compound	system	functional	result
CAN-type AlPO4 at 360 K and 3.6 bar	10% CF4 in N2, emptied to 0.02 bar	PBE-D4	swing capacity 0.508 mmol/g
CAN-type SiO2 at 355 K and 3 bar	20% Xe in Kr, emptied to 0.02 bar	the DFT code (rVV10)	swing capacity 0.475 mmol/g
CAN-AlAsO4 (310 K, 1 bar)	CF4/N2 mixture with 10% CF4, desorption pressure 0.02 bar	the DFT code (rVV10)	swing capacity 0.148 mmol/g; fraction released 17.5 %
BPO4 with the ATS framework at 470 K and 1 bar	SF6/N2 mixture with 10% SF6, desorption pressure 0.02 bar	PBE-D4	swing capacity 0.323 mmol/g; fraction released 64.3 %
STF-framework SiGeO4 at a temperature of 365 K and a pressure of 6 bar	Cl2/N2 mixture with 5% Cl2, desorption pressure 0.02 bar	PBE-D4	swing capacity 0.527 mmol/g